Calculated properties

Within ωB97M-V//ωB97X-D3(BJ), gaseous MoCl2(PMe3) (name: dichloro(trimethylphosphine)molybdenum) is found to have a cation relaxation energy (E_relaxed − E_neutral geometry) of -0.51 eV.

gaseous Mg(OH)(OEt) (name: ethoxo(hydroxo)magnesium) was studied in ωB97M-V//ωB97X-D3(BJ), where its cation relaxation energy (E_relaxed − E_neutral geometry) equals -0.40 eV.